DFT results

Q: What does HISS give for a Si vacancy near the interface of nitrided SiO2 on the polar faces of 4H-SiC (3.8 Å into the 4H-SiC from interface 2, the C face, (000-1), of 4H-SiC against nitrided SiO2, at a site bonded to 4 C) (remark: one site in one model; a metastable level in HSE06; the defect moves or rebonds away from this site; the same calculation in HSE06 missed its lab check)?
A: The 0/-1 CTL referenced to the 4H-SiC VBM is 1.89 eV.